{"compound": "decomposition of surface-bound cyclopentadienyl into an adsorbed CCHCHCHCH ring and one hydrogen adatom on the aluminum-terminated (110) face of Al3Ta", "method": "harmonic transition-state theory on RPBE//rev-vdW-DF2", "decadic logarithm of the forward rate coefficient in s⁻¹ at 200 °C": -4.3, "decadic logarithm of the forward rate coefficient in s⁻¹ at 300 °C": -1.4, "decadic logarithm of the forward rate coefficient in s⁻¹ at 400 °C": 0.7, "log10 of the site-normalized backward rate constant in s⁻¹ at unit coverages, 300 °C": 5.8}
{"compound": "a free-standing (01-11) film of 6 cation layers cut from hexagonal (P-3m1) La2O3", "system": "indexed on a 3.9 × 3.9 × 6.1 Å cell, 2×1 cell, with 1 H2O taken up on each face per 55 Å² cell", "method": "r²SCAN+rVV10", "remark": "not checked against measurements", "ECoN in cation layer 1 from the surface (mean of both sides)": 5.3, "ECoN in cation layer 2 from the surface (mean of both sides)": 6.0, "ECoN in cation layer 3 from the surface (mean of both sides)": 5.9}
{"compound": "initially bare Al(110), after adsorbing 2.2 Cl per nm²", "system": "0.90 nm² cell", "method": "r²SCAN+rVV10", "mean QTAIM (Bader) atomic charge of added Cl bonded to 1 Al [e]": -0.84, "average Cl-Al distance for added Cl with 1 bonded Al neighbors [Å]": 2.137}
{"compound": "acidic hydrolysis of SiH(SiH3)2–Br (a cluster model for Si after halogen-based etching) at its Si–Br bond by H3O⁺ in water", "system": "explicit solvation by 3 further H2O, 1 mol dm⁻³ etchant, by an associative mechanism", "method": "PBE0-D3(BJ)/SMD//B3LYP-D4", "remark": "this method missed its lab check; the change with temperature is unreliable; probably too high, as the hydronium must stay beside the bond", "common logarithm of the transition-state theory (TST) rate per bond per second in 1 molar etchant at 80 °C": 2.7, "common logarithm of the transition-state theory (TST) rate per bond per second in 1 molar etchant at 160 °C": 2.6}
{"compound": "clean (100) facet of the cubic polymorph of TaN (distorted structure)", "system": "surface Ta atom (bonded to 5 N, and to F of the adsorbate; 0.5 Å below the adsorbate-free surface's top heavy atom; one of 4 alike) beside reacted SF6 (split into F2S (on Ta) and 4 × F (on Ta)), adsorbed at a surface density of 0.65 × 10¹⁴ per cm²", "method": "PBEsol ΔSCF on r²SCAN+rVV10 geometries", "remark": "its lab check passed, but had no case like this; the thin slab distorts; the surface is metastable, as it has a lower form; the slab is probably too thin, so it may be 0.4 eV off; other products may be lower", "Ta 4f7/2 core-level shift with respect to the substrate line [eV]": 0.21}
{"compound": "Mo", "space_group": "Im-3m", "system": "Si on Mo's site", "method": "PBEsol + defect scattering theory", "residual resistivity per atomic percent in the dilute limit [μΩ cm per at.%]": 5.59}
{"compound": "the reaction SiI2N(C(CH3)(NCH3))(CH3)* → SiIN(C(CH3)(NCH3))(CH3)* + I* on Ni-terminated δ-Ni2Si(100) (axes b < a < c)", "method": "optB88-vdW//rev-vdW-DF2", "remark": "not checked against measurements; an adsorbate has partly split", "ΔE of reaction with adsorbates at infinite separation [eV]": -0.97}
{"compound": "non-crystalline La2Si2O7", "system": "reaction Si-O + H2O → Si-OH + H-O of one molecule with one Si-O bond, one scissile bond (1.59 Å, chosen for a low TS), attacked Si center bound to 4 O, leaving-group O to 1 Si and 2 La at 105° and 141° to the scissile bond", "method": "PBE0-D3(BJ) on r²SCAN+rVV10 geometries", "remark": "the same calculation in r2SCAN+rVV10 missed its lab check on reaction energies; a learned potential made the glass; other bonds change too; the search is unsure in glasses with a metal; the attacked bond doesn't fully break", "product-state energy with the free molecule plus empty glass as the zero of energy (negative = more stable) [eV]": -0.30}
{"compound": "gas-phase formation of Y(SiH3)Cl2 and HCl from YCl3 and SiH4 by silylation", "method": "transition-state theory with Eckart tunneling on PW6B95-D3(BJ)//ωB97X-D3(BJ)", "remark": "not checked against measurements; in ωB97M-V at 300 °C it's limited by the products' separation, so only an upper bound", "log10 k at 100 °C (high-pressure limit, k in cm³ molecule⁻¹ s⁻¹)": -39.6, "log10 k at 200 °C (high-pressure limit, k in cm³ molecule⁻¹ s⁻¹)": -32.9, "log10 k at 300 °C (high-pressure limit, k in cm³ molecule⁻¹ s⁻¹)": -28.5, "log10 k at 400 °C (high-pressure limit, k in cm³ molecule⁻¹ s⁻¹)": -25.4}
{"compound": "AlN in the zinc blende structure with beryllium occupying 2.08% of the cation sites and oxygen 2.08% of the anion sites", "system": "zero pressure, one Al47BeN47O SQS", "method": "HSE06 on r²SCAN+rVV10 geometries", "remark": "this method missed its lab check", "calculated energy gap (counting any defect levels) [eV]": 4.46}
{"compound": "amorphous InGaZnO4", "system": "In atom (bonded to 5 O; 2.96 Å from the defect) at interstitial H (charge -1; as H on metal; nearest metals Zn at 1.7 Å, Zn at 1.7 Å, Ga at 2.2 Å, In at 2.8 Å and In at 3.0 Å)", "method": "r²SCAN", "remark": "such values missed their lab check, which had only other elements; a learned potential made the glass; usually not the lowest form at this charge", "C_Q(¹¹⁵In) [MHz]": 172, "η (EFG)": 0.75}
{"compound": "diffusion of interstitial Al along the Σ3(111)[1-10] symmetric tilt grain boundary of RhAl with the CsCl structure", "method": "GGA-PBEsol", "remark": "not checked against measurements", "Em along [1-10] [eV]": 1.11, "Em along [11-2] [eV]": 1.11, "minimum migration barrier over directions, relative to the bulk value [eV]": 0.92, "migration barrier in the easiest direction minus the bulk's, plus the segregation energy [eV]": -5.78}
{"compound": "monoclinic P21/c ZrO2 with uncompensated V_O on 1.56% of the O sites", "system": "sharing the in-plane lattice of the polar phase's (001) film at -2% biaxial strain, in the orientation where its own energy is lowest, Zr32O63 computational cell", "method": "DFT-LDA", "remark": "not checked against measurements", "mean static dielectric constant at fixed strain": 18.7, "ε⊥ at constant strain (long axis ∥ film normal, twofold axis in the film plane)": 15.7, "mean optical dielectric constant": 5.58, "lowest principal clamped static permittivity ε^S": 15.5, "second-largest principal static permittivity at constant strain": 19.6, "maximum principal value of the clamped static dielectric tensor (constant strain)": 21.1}
{"compound": "H-terminated 4H-SiC(0001) (one H per surface Si atom)", "system": "Mo(CO)6 adsorbed, 0.98 nm² supercell", "method": "ωB97M-V//r²SCAN+rVV10", "remark": "not checked against measurements; on the hexagonally stacked one of this polytype's two terraces", "adsorption energy for molecular (undissociated) adsorption, negative if favourable [eV]": -0.36}
{"compound": "cobalt aluminide", "space_group": "Pm-3m, #221", "system": "unsupported (111) film with a thickness of 1.87 nm, made, 23-atomic-layer slab with two Al-terminated surfaces", "method": "RPBE on rescaled PBEsol geometries", "g(EF), electronic density of states per atom at the Fermi level [states/(eV atom)]": 0.421}
{"compound": "aqueous cleavage of the Si-O bond of Si(OH)2-O in the ring Si(OH)2O(Si(OH)2O) (a cluster model of strained SiO2) by water", "system": "associative pathway in pure water, 3 extra explicit H2O", "method": "PBE0-D3(BJ)/SMD//B3LYP-D4", "remark": "this method missed its lab check; in ωB97M-V/SMD it lies below a neighboring minimum, so is no barrier from that side", "G(TS2) − G(separated reactants) for H transfer at 25 °C [kJ mol⁻¹]": 3.0, "ΔG‡ for Si-O cleavage with H transfer via TS3 measured from the separated reactants at 25 °C [kJ mol⁻¹]": 6.0}
{"compound": "amorphous HfO2 with 6.7 OH per nm²", "system": "reaction O-[C4H12NSi]* + HfCp2Me2 → O-Hf(C5H5)2Me* + [C4H12NSi]Me (HfCp2Me2 = bis(cyclopentadienyl)dimethylhafnium) at a full inhibitor layer of bis(dimethylamino)dimethylsilane (bound by SiMe2(NMe2)2 + H* → SiC4H12N* + C2H7N; 1.7 per nm²), 1.19 nm² cell", "method": "rev-vdW-DF2//r²SCAN+rVV10", "remark": "not checked against measurements; a higher saddle may lie on the way; from a constrained structure, not a true saddle; one patch of a glass that a learned potential made", "apparent barrier (transition state vs. separated reactants) [eV]": 2.85, "activation barrier relative to the adsorbed state [eV]": 3.37}
{"compound": "perovskite SrTiO3 supercell of 4 formula units with 1 Ti vacancy and 2 O vacancies", "system": "most favorable arrangement found, cell and ions relaxed, space group P1, pseudo-cubic axes with a ≤ b ≤ c, monodomain fixed-strain response at 0 K", "method": "GGA-PBEsol", "remark": "the same calculation in r2SCAN+rVV10 missed its lab check; functionals disagree on whether it's polar; the cell is polar, so this may be a frozen ferroelectric's response; omits the quantum motion that keeps real SrTiO3 non-polar", "smallest eigenvalue of the static dielectric tensor": 22.7, "intermediate principal static dielectric constant": 36.1, "max. principal static k-value": 77.0}
{"compound": "amorphous ternary oxide containing indium and gallium in a mole ratio of 1 to 2", "system": "O atom (neighbours Ga at 1.81 Å (which has 4 O), Ga at 1.89 Å (6 O), In at 2.03 Å (5 O); 2.52 Å from the defect) at an O vacancy (charge 0; the missing O was bonded to 2 In and 2 Ga; nearest metals Ga at 1.8 Å, In at 1.8 Å, Ga at 2.2 Å, In at 2.8 Å and Ga at 3.5 Å)", "method": "r²SCAN", "remark": "not checked against measurements; a learned potential made the glass; includes a lasting rearrangement of the glass; with the core hole its sign may differ", "initial-state O 1s core-level binding energy shift relative to the O average in the defect-free film [eV]": -0.30, "initial-state O 1s core-level binding energy shift relative to the same atom in the defect-free structure [eV]": 0.48}
{"compound": "diamond cubic Si", "space_group": "Fd-3m", "system": "interstitial B, charge +1", "method": "GGA-PBEsol", "remark": "from a small supercell, whose images affect the defect strongly", "distance between B and its nearest Si neighbour [Å]": 2.05, "spring constant for stretching between boron and the closest silicon atom [eV/Å²]": 6.9, "B–Si distance to the 2nd nearest Si atom [Å]": 2.10, "B–Si stretching force constant for the 2nd nearest Si atom [eV/Å²]": 5.8, "B–Si distance (3rd to 5th nearest Si atoms) [Å]": 2.21, "B–Si stretching force constant for the 3rd to 5th nearest Si atoms [eV/Å²]": 2.8}
{"compound": "HfO2/SiO2 on Si(110)", "system": "Hf atom (bonded to 6 O at 1.94 to 2.20 Å; 2.8 Å from the defect's centre; 3.1 Å into the amorphous HfO2 from the SiO2/HfO2 interface nearest the channel's lower face) at interstitial H (charge +1; 1.0 Å into the amorphous HfO2 from the SiO2/HfO2 interface nearest the channel's lower face) in a stack", "method": "HSE06 ΔSCF", "remark": "atoms' shifts narrowly missed their lab check; one small model of the interface; without the defect, a final state kept from drawing electrons into an empty level; a final state kept from drawing electrons into an empty level; the frozen core made Hf's shifts 21% too large in test molecules", "ΔBE (Hf 4f, same atom, with defect minus without) [eV]": 0.78}
{"compound": "two-atom system of uncharged Zn and Re in free space", "system": "pair energy minus the sum of the isolated-atom energies, lowest state found", "method": "scalar-relativistic PBE0", "remark": "not checked against measurements; lacks spin-orbit coupling, which matters here", "interaction energy ΔE_int at 1.6 Å [eV]": 12.31, "interaction energy ΔE_int at 1.8 Å [eV]": 5.422, "interaction energy ΔE_int at 2 Å [eV]": 2.244, "interaction energy ΔE_int at 2.2 Å [eV]": 0.855, "interaction energy ΔE_int at 2.4 Å [eV]": 0.280, "interaction energy ΔE_int at 2.6 Å [eV]": 0.000}
{"compound": "gas-phase dissociative electron attachment e⁻ + Nb(NMe2)2 → Nb(NMe2)⁻ + NMe2", "method": "ωB97M-V//ωB97X-D3(BJ)", "remark": "not checked against measurements", "0 K thermochemical limit for the reaction [eV]": 2.94}
{"compound": "oxygen-deficient, strontium-doped ZrO2 in the polar Pca21 structure (compensating vacancies on 3.12% of O sites, dopants on 6.25% of cation sites and filling adjacent cation layers one by one along the c axis)", "system": "mechanically free, Zr30Sr2O62 cell, homogeneous polarization reversal along the pathway through the tetragonal polymorph", "method": "r²SCAN+rVV10", "remark": "not checked against measurements; the reversed state isn't stable", "barrier height to the tetragonal (t) phase [meV per formula unit]": 9.2}